Computed values

formula; space group; system; theory; calculated bandgap energy [eV]
TaMo3S8; Pmm2, #25; -; GGA-PBE; 0.00
InGaAl2Se6; Cm; -1.2% biaxial strain in the (001) plane; GLLB-SC; 2.46